Computed values

| Compound | Symmetry | Case | Theory | Remark | Electron effective mass [m_0] | experimental value |
|---|---|---|---|---|---|---|
| Na3HF2 | C2/m | -1.6% uniaxial strain along [100] | rev-vdW-DF2 | - | 1.03 | - |
| HAlO2 | Cmc21 | +1.6% biaxial strain in the (010) plane, other dimensions held | LDA | - | 0.42 | - |
| PbCd2S3 | Cc | -3.6% uniaxial strain along [010], other dimensions held | RPBE | - | 0.74 | - |
| orthorhombic ordered Sn0.5Ge0.5O2 | No. 31 | shear strain of +3.38% between the [001] and [100] directions | PBE | doubtful: the differences between the cells may be largely numerical noise or rounding | 0.17 | - |
| monoclinic ordered Cs0.5K0.5GeBr3 | No. 6 | uniaxial strain ε = -1% along [100] | rev-vdW-DF2 | - | 0.57 | - |
| YGe2NbO8 | I-4 | - | LDA | - | 2.10 | - |
| trigonal La2YAl3O9 | No. 164 | - | r2SCAN+rVV10 | - | 0.52 | - |
| orthorhombic AlB3N4 | No. 44 | external pressure of 0.5 GPa | PBE+D3(BJ) | - | 0.79 | - |
| hexagonal ordered Al0.25Ga0.75BNP | No. 187 | +2% isotropic strain within the (0001) plane | optB88-vdW | - | 0.12 | - |
| gallium(II) sulfide | - | ultrathin sheet | PW91 | - | 0.22 | - |
| InGaSSe | - | sheet, -0.5% biaxial strain in its plane | PBEsol | - | 0.22 | - |
| indium(I) iodide | - | ultrathin sheet, ε_biax = +1.6% in plane | PBE | - | 0.22 | - |
| α-quartz silica | No. 154 | - | r²SCAN | doubtful: the differences between the cells may be largely numerical noise or rounding | 0.49 | SiO2 (amorphous): electron mass 0.5 m_e (film, tunnelling effective mass, thermally grown thin oxide, Fowler-Nordheim tunnelling) |
| orthorhombic Li2AuF5 | No. 63 | - | PBE+D3(BJ) | doubtful | 2.08 | - |
| β-silicon tetrabromide | - | - | PBEsol+D3(BJ) | - | 1.39 | - |
| tetragonal TeMoO6 | No. 127 | external pressure of 10 GPa | GLLB-SC | doubtful | 0.31 | - |
| monoclinic ordered Ba0.5Sr0.5TiO3 | No. 6 | uniaxially strained by +3% along [100], zero transverse strain | LDA+U | - | 0.87 | - |
| 15R-silicon carbide | - | - | BLYP | - | 0.37 | electron mass 1 m_e (15R) |
| monoclinic ordered Ge0.1875Si0.8125 | No. 8 | - | GFN1-xTB (tight binding) | doubtful | 0.33 | - |
| tetragonal ordered Ca0.5Sr0.5TiO3 | No. 99 | - | PBE+U | doubtful | 0.74 | - |
| rhombohedral Be3ZnS3Se | No. 160 | - | PBE+D3 | - | 0.39 | - |
| B1 sodium chloride | - | - | PBEsol | - | 0.39 | - |
| wurtzite boron phosphide | - | -0.5% isotropic strain within the (0001) plane | LDA | - | 0.33 | unstrained BP (zincblende, F-43m): electron mass 0.67 m_e (300 K) |
| trigonal Al3P2As | No. 156 | - | rSCAN | - | 0.33 | - |